Simulation summary

bare Ru(0001), RuO4 adsorbed on a full inhibitor layer of hexafluoroacetylacetone (enol) (bound by Hhfac → C5HO2F6* + ½ H2; 2.5 per nm²), 1.57 nm² cell | r²SCAN+rVV10 (remark: it binds more strongly between the inhibitors) | shortest distance from the molecule's Ru to an inhibitor's F 3.27 Å | Δz of the precursor's Ru from the undisturbed layer's top heavy atom, positive above it 1.0 Å | Bader charge of the adsorbate -0.14 e